First-principles data

Calculations on hexagonal CaPdTe [P6₃mc, #186] with r²SCAN yield a number of 4d electrons per palladium atom in filled states of 9.6, a normalized first moment of the occupied Pd 4d projected density of states about EF of -3.48 eV, a number of 5s electrons per tellurium atom in filled states of 1.8, a normalized first moment of the occupied Te 5s projected density of states about EF of -12.95 eV, a number of 5p electrons per tellurium atom in filled states of 4.9 and a normalized first moment of the occupied Te 5p projected density of states about EF of -4.50 eV. With r²SCAN, we obtain for cubic Mg₃MnIr₂ [Fd-3m, #227] a magnetic moment per atom of 0.00 μ_B/atom. Calculations on Pd3CuGe2 [Ibam] with r²SCAN yield a formation energy of -0.32 eV/atom. With r²SCAN, we obtain for hexagonal Li₂TaVSe₄ [P-6m2, #187] a number of 5d electrons per tantalum atom in filled states of 4.1, a normalized first moment of the occupied Ta 5d projected density of states about EF of -2.97 eV, a number of 3d electrons per vanadium atom in filled states of 3.8, a normalized first moment of the occupied V 3d projected density of states about EF of -2.22 eV, a number of 4p electrons per selenium atom in filled states of 4.7 and a normalized first moment of the occupied Se 4p projected density of states about EF of -3.96 eV. With r²SCAN, we obtain for tetragonal Rh₂TiIn [P4/mmm, #123] a number of 5p electrons per indium atom in filled states of 2.2 and a normalized first moment of the occupied In 5p projected density of states about EF of -4.02 eV. With r²SCAN, we obtain for tetragonal MgTaZn₂ [P4/mmm, #123] a zz component of the Mg electric-field-gradient tensor in its principal axis system of 0.53 ×10²¹ V/m², a ηQ(Mg) of 0.00, a size of the Mg NMR quadrupolar coupling CQ of 2.57 MHz, a Mg NQR frequency ν_NQR (highest line) of 0.772 MHz, a zz component of the Ta electric-field-gradient tensor in its principal axis system of 18.6 ×10²¹ V/m² and a ηQ(Ta) of 0.00. Calculations on cubic Y₂PtAu [Fm-3m, #225] with r²SCAN yield a Re εr at 633 nm wavelength of -3.3 and an imaginary part of the dielectric constant at a wavelength of 633 nm of 4.9. Calculations on Na3Tl3GeI8 [R-3m] with r2SCAN+rVV10 yield a number of 5p electrons per iodine atom in filled states of 5.4 and a centre of gravity of the occupied I 5p states with respect to the top of the valence band of -1.69 eV. Calculations on orthorhombic Y₃Au₄Zn₄ [Immm, #71] with r²SCAN yield an unscreened Drude plasma frequency ħω_p of 4.86 eV, a minimum unscreened ħω_p over polarizations of 3.79 eV, a lowest volume plasmon energy Ep of 12.55 eV, a negative of the ratio of the real to the imaginary part of the permittivity at 633 nm of 0.94, an αs (opaque sample) of 31 % and a luminous transmittance T_lum for a 10 nm thin film of 40 %. With r²SCAN, we obtain for orthorhombic Ti₅MnIr₆ [Immm, #71] a ρλ product along the least favorable axis of 33.6 ×10⁻¹⁶ Ω m². Calculations on HgGa2Se2S2 [C2] with r2SCAN with spin–orbit coupling yield a SO split-off energy of 0.24 eV, a hole-band spin splitting of 0.00 meV, a valence-band spin-splitting constant of 0.23 eV Å, a conduction-band spin splitting Δc of 0.00 meV and a conduction-band spin-splitting coefficient α of 0.23 eV Å. With r2SCAN with spin–orbit coupling, we obtain for cubic SrCaSn [F-43m, #216] a hole-band spin splitting of 0.00 meV, a valence-band spin-splitting constant of 0.11 eV Å, a conduction-band spin splitting Δc of 0.00 meV and a conduction-band spin-splitting coefficient α of 0.05 eV Å. With r²SCAN, we obtain for orthorhombic Ce₂S₃F [Ibam, #72] a Ce magnetic moment of 0.55 Bohr magnetons. Calculations on tetragonal PbMnCl₄ [I4₁/amd, #141] with r2SCAN+U+rVV10 yield a V/N of 29.6 Å³ per atom. With r²SCAN, we obtain for monoclinic Y₂NiSi [P2₁/m, #11] a distance between the nearest nickel and silicon atoms of 2.48 Å and a distance between the nearest yttrium and nickel atoms of 2.88 Å. Calculations on tetragonal BaCaSn₃ [P4₂/mmc, #131] with r²SCAN yield an imaginary part of the interband dielectric function at 0.5 eV of 29, an imaginary part of the interband dielectric function at 0.75 eV of 22, an imaginary part of the interband dielectric function at 1 eV of 22, an imaginary part of the interband dielectric function at 1.25 eV of 25, an imaginary part of the interband dielectric function at 1.5 eV of 25 and an imaginary part of the interband dielectric function at 2 eV of 15. With r²SCAN, we obtain for Hf5ZrFe6 [Cmmm] an average Bader volume of Hf of 14.0 Å³, an average Bader volume of Zr of 13.7 Å³ and an average Bader volume of Fe of 17.1 Å³. Calculations on Bi3(TeO6)(BO3) [P63] with r2SCAN shifted to the HSE06 gap yield an energy at which direct absorption first reaches 1 per micrometre of 4.16 eV, a calculated absorption onset energy minus bandgap of 0.14 eV, an energy at which direct absorption first reaches 10 per micrometre of 4.50 eV, an α_direct at λ = 589 nm of 0.00 per μm and a limiting efficiency of a 0.5-micrometre-thick solar cell based on the direct absorption spectrum of 0.0 %. With r2SCAN+rVV10, we obtain for monoclinic Ba₄PSe₂Br [P2/m, #10] an average Bader volume of Ba of 29.0 Å³, an average Bader volume of P of 45.2 Å³, an average Bader volume of Se of 43.9 Å³ and an average Bader volume of Br of 40.3 Å³. With r2SCAN+U, we obtain for orthorhombic Ba₂FeWO₆ [Immm, #71] a Fe spin moment magnitude (with SOC) of 3.50 Bohr magnetons. With r²SCAN, we obtain for monoclinic BaUO₂(PO₄)F [P2₁/c, #14] a formation energy of -3.23 eV/atom. With r²SCAN, we obtain for cubic Y₂RhPt [Fm-3m, #225] a N(EF) of 0.43 per eV per atom. Calculations on triclinic ZnGa₃Al₂ [P-1, #2] with r²SCAN yield a number of 3d electrons per zinc atom in filled states of 9.9, a normalized first moment of the occupied Zn 3d projected density of states about EF of -7.84 eV, a number of 4s electrons per gallium atom in filled states of 1.2, a normalized first moment of the occupied Ga 4s projected density of states about EF of -5.84 eV, a number of 4p electrons per gallium atom in filled states of 2.2 and a normalized first moment of the occupied Ga 4p projected density of states about EF of -4.17 eV. With r²SCAN, we obtain for orthorhombic Ti₆CuZn₅ [Cmmm, #65] a V/N of 15.2 Å³ per atom. With r²SCAN, we obtain for MgMnNiRh [F-43m] a N(EF) of 0.38 per eV per atom. With r²SCAN, we obtain for tetragonal InRuSbO₆ [P4₂nm, #102] a density of states effective mass for electrons of 9.5 m_0, a conduction band effective density of states Nc at 300 K of 7.3e+20 cm⁻³, an energy separation to the next conduction band of the same spin of 0.00 eV, an effective mass (holes) of 2.8 m_0, a density of states effective mass of holes of 7.5 m_0 and a valence band effective density of states Nv at 300 K of 5.2e+20 cm⁻³. Calculations on monoclinic KSb₃O₅ [P2₁/c, #14] with r2SCAN shifted to the HSE06 gap yield an energy at which direct absorption first reaches 1 per micrometre of 4.30 eV, a calculated absorption onset energy minus bandgap of 0.17 eV, an energy at which direct absorption first reaches 10 per micrometre of 4.57 eV, an α_direct at λ = 589 nm of 0.00 per μm and a limiting efficiency of a 0.5-micrometre-thick solar cell based on the direct absorption spectrum of 0.0 %. Calculations on trigonal Ta₂Ru [P-3m1, #164] with r²SCAN yield a single-crystal elastic constant C11 of 391 GPa, a single-crystal elastic constant C12 of 172 GPa, a single-crystal elastic constant C13 of 189 GPa, a single-crystal elastic constant C33 of 372 GPa, a single-crystal elastic constant C44 of 134 GPa and a single-crystal elastic constant C14 of 30.7 GPa. Calculations on hexagonal La₂PdGa₃ [P6₃/mmc, #194] with r²SCAN yield a hyperbolic bandwidth of 0.00 eV and an absorptive part ε2 of the interband dielectric function averaged from 800 to 2500 nm of 39. Calculations on tetragonal PuRh₂Si₂ [I4/mmm, #139] with r²SCAN yield a highest spin moment in any atom-centred sphere of 4.89 Bohr magnetons. With r2SCAN+rVV10, we obtain for C8H10N6O5 [P21] an energy offset between the first and second valence bands of 0.00 eV. Calculations on orthorhombic HfZr₂Co [Cmcm, #63] with r²SCAN yield a ⟨q_Bader⟩(Hf) of 0.62 e, a ⟨q_Bader⟩(Zr) of 0.64 e and a ⟨q_Bader⟩(Co) of -1.91 e.